With transition-state theory on rev-vdW-DF2//r²SCAN+rVV10, we obtain for the reaction Ru(EtCp)(NC4H4) → C11H12NRu* + H* (by C-H scission, on the surface's metal atoms; Ru(EtCp)(NC4H4) = (ethylcyclopentadienyl)(pyrrolyl)ruthenium) at a full inhibitor layer of acetic acid (bound by AcOH → C2H3O2* + ½ H2; 5.6 per nm²) on pristine TiN(100) (1.78 nm² slab cell, gas phase at 10 Pa) (remark: not checked against measurements; from a constrained structure, not a true saddle; its electronic state is in doubt; with estimated vibrations) an activation energy of the reaction from the adsorbed state, from the local Arrhenius slope at 250 °C of 4.42 eV, a decadic logarithm of the rate coefficient in s⁻¹ for reaction out of the adsorbed state at 250 °C of -29.5 and a log10 of the reactive sticking probability at 250 °C of -44.1.